Calculated properties

AgAlSiSe4 (I-4)
functional: r2SCAN+rVV10
lattice thermal conductivity along a at 300 K by the Boltzmann equation in r2SCAN: 1.92 W/(m K)
lattice thermal conductivity along b at 300 K by the Boltzmann equation in r2SCAN: 1.92 W/(m K)
lattice thermal conductivity along c at 300 K by the Boltzmann equation in r2SCAN: 1.89 W/(m K)
free path beyond which half of the heat is carried at 300 K by the Boltzmann equation in r2SCAN: 70.9 nm
mean lattice thermal conductivity with one isotope of each element at 300 K by the Boltzmann equation in r2SCAN: 1.93 W/(m K)
share of the heat-carrying phonons' scattering that is by four-phonon collisions at 300 K by the Boltzmann equation in r2SCAN: 14.7 %

Sc$_4$TiN$_5$ (I4/m, #87)
functional: linear response in PBEsol
electron-phonon coupling λ: 0.30